First-principles data

Compound  Symmetry  Case  Theory  Remark  Result
α-Al₂O₃  -  Ca(Al), μ_tot(q = +2) = 3 μB, μ_tot(q = +1) = 2 μB  r2SCAN  the spin is unsure; one charge would lose its carrier to a band; such energies were too low in their lab check  vertical emission energy if radiative (electron capture at charge +2) 6.84 eV; vertical photoionization energy (hole release from charge +2) 0.31 eV
gas-phase dissociative ionization e⁻ + SnEt2Cl2 → SnEt2Cl⁺ + Cl + 2 e⁻  -  -  B2GP-PLYP-D3(BJ)//ωB97X-D3(BJ)  not checked against measurements  thermochemical threshold energy at 0 K 10.76 eV
gas-phase dissociative ionization e⁻ + Si(NMe2)4 → Si(NMe2)3 + NMe2⁺ + 2 e⁻  -  -  PBE0-D3(BJ)//ωB97X-D3(BJ)  not checked against measurements; a ground state's spin is unsure; the ion is taken intact, though it has a lower isomer  thermochemical threshold energy at 0 K 12.67 eV
the gas-phase dissociative ionization e⁻ + HfCl3(NH3) → HfCl2(NH3)⁺ + Cl + 2 e⁻  -  -  ωB97M-V//ωB97X-D3(BJ)  not checked against measurements  thermochemical threshold energy at 0 K 11.15 eV
clean Si(001)-2×1 covered by a two-atomic-layer Ge overlayer  -  reaction SiH4(g) → SiH3* + H* (dissociative adsorption) at the two atoms of one dimer (bare Ge and bare Ge), 2.36 nm² slab cell  r2SCAN+rVV10  -  Si-Ge distance at the transition state (a bond that the reaction forms) 2.71 Å; H-Ge distance at the transition state (a bond that the reaction forms) 1.65 Å; Si-H distance at the transition state (a bond that the reaction breaks) 1.80 Å; lower bound on the transition state's imaginary frequency 318 cm-1
Zr-doped o-HfO₂ (Pca2₁) at 75% of the cation sites, with the dopants layered in successive adjacent cation planes perpendicular to b  -  stress-free conditions, Zr₂₄Hf₈O₆₄ computational cell, concerted polarization reversal of the whole cell via the tetragonal state  LDA  not checked against measurements  switching barrier 47.8 meV per formula unit; energy of the reversed state relative to the start, with the dopants left in place -0.1 meV per formula unit; spontaneous polarization (half the charge switched along c) 56.6 μC/cm²
Al₃YN₄  #8  S(N), chemically ordered alloy, 2a site, 4 Al neighbors, mean bond length 2.02 Å  DD-RSH-CAM  this method missed its lab check  highest stable charge 1 e; lowest stable charge 0.00 e
the aqueous cleavage of the Si-O bond of Si(OH)2-O in the ring Si(OH)2O(Si(OH)2O) (a cluster model of strained SiO2) by HF  -  3 further explicit waters, etchant at 1 mol/L, associative path  PBE0-D3(BJ)/SMD//B3LYP-D4  this method missed its lab check; in ωB97M-V/SMD it lies below a neighboring minimum, so is no barrier from that side  Gibbs energy of the second transition state relative to the separated reactants (Si-O breaks and H transfer, 25 °C) -28.5 kJ/mol
amorphous ternary oxide containing indium and zinc in a mole ratio of 1 to 5  -  O atom (neighbours Zn at 1.86 Å (which has 3 O), Zn at 1.89 Å (3 O), Zn at 1.94 Å (5 O); 2.99 Å from the defect) at interstitial H (charge -1; as H on metal; nearest metals Zn at 1.6 Å, Zn at 1.9 Å, Zn at 2.4 Å, Zn at 2.4 Å and Zn at 2.9 Å)  r2SCAN ΔSCF  not checked against measurements; a learned potential made the glass; usually not the lowest form at this charge; without the cell's charged background, about 0.2 eV higher per unit of positive charge  core-level O 1s binding-energy shift (relative to its element's mean in the defect-free film) -0.38 eV
GaN  #186  wurtzite, (0001)[11̄00] shear under constant 2 GPa hydrostatic tension, other stress components relaxed, stress and strain relative to the hydrostatic state  r2SCAN  -  volume change (at 21% shear strain) -0.9 %; volume change (at 24.5% shear strain) -1.3 %; volume change (at 28% shear strain) -1.8 %; volume change (at 31.5% shear strain) -2.3 %; volume change (at 33.4% shear strain) -2.6 %; volume change (at 35% shear strain) -2.8 %
amorphous In-Ga-Zn oxide (In:Ga:Zn = 2:2:1)  -  O atom (bonded to 3 In; 3.28 Å from the defect) at interstitial H (charge -1; as H on metal; nearest metals Ga at 1.8 Å, In at 1.9 Å, Ga at 2.8 Å, In at 3.1 Å and In at 3.3 Å)  r2SCAN  such values missed their lab check; a learned potential made the glass; usually not the lowest form at this charge  quadrupole coupling C_Q of ¹⁷O 4.36 MHz; field-gradient asymmetry η 0.60
substrate-free Hf₀.₅Zr₀.₅O₂ film with a thickness of 8 cation layers, cut parallel to the (101) plane of the polar Pca21 crystal  -  polar axis along c, alternating Hf and Zr planes, 5 H₂O adsorbed per 37 Å² surface cell on each side  r2SCAN+rVV10  not checked against measurements  mean bond length of OH bound to 3 cations (at the polarization's positive face) 2.27 Å; mean Bader charge of OH bound to 3 cations (at the polarization's positive face) -0.69 e; mean Bader charge of H2O bound to no cations (at the polarization's positive face) -0.01 e; mean bond length of H2O bound to 1 cation (at the polarization's positive face) 2.26 Å; mean Bader charge of H2O bound to 1 cation (at the polarization's positive face) -0.01 e
isolated neutral Sr–Tl diatomic system  -  lowest-energy spin-unrestricted solution found  scalar-relativistic PBE0  unlike r2SCAN's  net number of unpaired spins (0.6 Å apart) 3; net number of unpaired spins (2.8 Å apart) 1
gas-phase reaction ZnH(OEt) → Zn + EtOH  -  -  PBE0-D3(BJ)  not checked against measurements  reaction enthalpy at 298 K 22.7 kJ/mol; reaction entropy at 298 K and 1 bar 101 J/(mol K)
single Li atom on free-standing monolayer 1H-WS₂ with a V_WS3 vacancy complex (one W and three neighbouring S, cut from the upper face)  -  relaxed adsorption configuration, approached from below  r2SCAN+rVV10  -  Bader charge of Li 0.91 e; Hirshfeld moment of Li 0.02 μB; net spin moment 1 μB; shortest Li-S distance 2.43 Å; shortest Li-W distance 3.14 Å
clean W(110) surface  -  reaction Hf(MeCp)2Me(OMe) → C14H19HfO* + H* (by C-H scission; Hf(MeCp)2Me(OMe) = methoxo(methyl)bis(methylcyclopentadienyl)hafnium), 1.13 nm² surface unit cell, gas-phase pressure of 10 Pa  transition-state theory on optB88-vdW//r2SCAN+rVV10  r2SCAN+rVV10 missed its lab check on sticking probabilities; crowded by its periodic images; the adsorbed molecule has a nearly broken bond; with estimated vibrations  Arrhenius activation energy of the reaction from the adsorbed state (250 °C) 0.12 eV; log10 of the rate constant of the reaction from the adsorbed state in s⁻¹ (250 °C) 12.3